1. gas-phase reaction between SiCl(CH3)3 and SiCl2 yielding the insertion product CH3SiCl(CH3)SiCl2CH3: transition-state theory with Eckart tunneling on ωB97M-V//ωB97X-D3(BJ) (remark: this method missed its lab check on rates; may be far slower at low pressure) log10 of the reaction probability per collision (100 °C, high-pressure limit) -22.3, log10 of the reaction probability per collision (200 °C, high-pressure limit) -18.9, log10 of the reaction probability per collision (300 °C, high-pressure limit) -16.7, log10 of the reaction probability per collision (400 °C, high-pressure limit) -15.1
2. bare W(110) surface, reaction [C4H10O3Si]H* + MoCl5 → [C4H10O3Si]MoCl4* + HCl at a full inhibitor layer of butyltrihydroxysilane (bound by Si(nBu)(OH)3 → SiC4H11O3* + ½ H2; 5.4 per nm²), less one molecule per cell,, surface cell area 1.48 nm², p = 10 Pa: transition-state theory on r2SCAN+rVV10 (remark: not checked against measurements; an unconfirmed saddle; each molecule is taken to wait as the bound ion; the reference layer relaxed to a lower form; with estimated vibrations) log10 of the reaction probability per collision (400 °C) 0.0
3. the gas-phase insertion SiCl(CH3)3 + SiH2 → CH3Si(CH3)2SiH2Cl: transition-state theory with Eckart tunneling on ωB97M-V//ωB97X-D3(BJ) (remark: this method missed its lab check on rates; overstated, as the saddle lies below the reactants; may be far slower at low pressure) log10 of the reaction probability per collision (100 °C, high-pressure limit) -4.6, log10 of the reaction probability per collision (200 °C, high-pressure limit) -4.7, log10 of the reaction probability per collision (300 °C, high-pressure limit) -4.7, log10 of the reaction probability per collision (400 °C, high-pressure limit) -4.7
4. amorphous Si3N4 with 4.3 NH2 and 4.3 NH per nm², reaction [C5H7O2]* + Hf(OtBu)4 → OtBu* + [C5H7O2]Hf(OtBu)3 (Hf(OtBu)4 = tetrakis(tert-butoxo)hafnium) at a full inhibitor layer of acetylacetone (enol) (bound by Hacac + NH2* → C5H7O2* + NH3; 3.4 per nm²), 1.16 nm² cell, gas at 10 Pa: transition-state theory on r2SCAN+rVV10 (remark: not checked against measurements; from a constrained structure, not a true saddle; its edge-sharing tetrahedra may be unusually reactive; one patch of a glass that a learned potential made; the slab has a lower form; with estimated vibrations) log10 of the reaction probability per collision (250 °C) -69.9
5. bare TiN(100), reaction [C4H9S]* + Mo(cht)(CO)3 → [C4H9S]Mo(cht)(CO)2* + CO (Mo(cht)(CO)3 = tricarbonyl(cycloheptatriene)molybdenum) at a full inhibitor layer of butanethiol (bound by BuSH → C4H9S* + ½ H2; 5.6 per nm²), 1.78 nm² cell, gas at 10 Pa: transition-state theory on r2SCAN+rVV10 (remark: not checked against measurements; from a constrained structure, not a true saddle; the reference layer relaxed to a lower form; with estimated vibrations) log10 of the reaction probability per collision (250 °C) -53.3
6. gas-phase reaction MoOCl4 + SiF(OH)(OSiH3)2 → Mo(OSiF(OSiH3)2)(OH)Cl4, second reactant: a molecular model of a silanol beside a fluoride; surface modeled: silica: transition-state theory with Eckart tunneling on ωB97M-V//ωB97X-D3(BJ) (ωB97X-V for some structures) (remark: not checked against measurements) log10 of the reaction probability per collision (100 °C, high-pressure limit) -21.1, log10 of the reaction probability per collision (200 °C, high-pressure limit) -18.3, log10 of the reaction probability per collision (300 °C, high-pressure limit) -16.4, log10 of the reaction probability per collision (400 °C, high-pressure limit) -15.1
7. gas-phase ligand exchange Ru(dmpd)2 + AlH3 → RuH(dmpd) + AlH2(dmpd), dmpd: 2,4-dimethylpentadienyl: transition-state theory with Eckart tunneling on ωB97M-V//ωB97X-D3(BJ) (remark: not checked against measurements; in ωB97M-V at 300 °C it's limited by the products' separation, so only an upper bound; one step's saddle wasn't found in DFT) log10 of the reaction probability per collision (100 °C, high-pressure limit) -20.8, log10 of the reaction probability per collision (200 °C, high-pressure limit) -15.7, log10 of the reaction probability per collision (300 °C, high-pressure limit) -12.3, log10 of the reaction probability per collision (400 °C, high-pressure limit) -9.9
8. the gas-phase oxidative addition MoCp2 + H2 → MoH2Cp2: transition-state theory with Eckart tunneling on ωB97M-V//ωB97X-D3(BJ) (remark: this method missed its lab check on rates; needs a change of spin, so may be far slower; may be far slower at low pressure; a path in another spin may be far faster) log10 of the reaction probability per collision (100 °C, triplet path, high-pressure limit) -14.3, log10 of the reaction probability per collision (200 °C, triplet path, high-pressure limit) -11.8, log10 of the reaction probability per collision (300 °C, triplet path, high-pressure limit) -10.1, log10 of the reaction probability per collision (400 °C, triplet path, high-pressure limit) -9.0